First-principles data

PBEsol run on clean Si0.75Ge0.25(001)-2×1, band of the scissor of SiH2 bonded to two Si (mixed with the scissor of SiH2 bonded to Si; one mode per cell) at the reacting site after the step Si2H6(g) → Si2H5* + H* (at the two atoms of one dimer (bare Si and bare Si)), 2.4 nm² cell (remark: not checked against measurements; the product may have lower forms; rough, from few k-points) finished: per-cell infrared absorption intensity summed over x and y in the surface plane = 94 km/mol
LAK run on Pd3P in Pnma, r2SCAN structure, axes c < a < b finished: ⟨v_F⟩ = 5.26 ×10⁵ m/s
PBE0-D3(BJ)//ωB97X-D3(BJ) run on gas-phase dissociation Zn(CH2SiMe3)Cl → Zn(CH2SiMe3) + Cl (remark: not checked against measurements) finished: BDE(0 K) = 4.61 eV
BEEF-vdW on rev-vdW-DF2 geometries run on unmodified molybdenum (110), ordered monolayer of the phosphonic acid C12H11O3P (R-PO(OH)2 → RPO3H* + ½ H2, R = biphenyl-4-yl) (remark: not checked against measurements; a small difference, which magnifies errors) finished: differential reaction energy per molecule from 3.58 to 4.09 molecules/nm² (negative = favorable) = -3.1 eV, differential reaction energy per molecule from 4.09 to 4.77 molecules/nm² (negative = favorable) = -2.9 eV